Al-terminated θ-CuAl2(110) under a thin melt-quenched Al2O3 layer, layer of 49 atoms per nm², mean of 2 samples, cut with its top layer 1.35 Å above the next (Al) layer, termination variant 1, 163 Å² surface cell by r2SCAN (remark: a learned potential made the layer) → average adsorbate–substrate Al–Al bond length 2.76 angstrom, d(Al–O), mean over bonds between added atoms and substrate 1.85 angstrom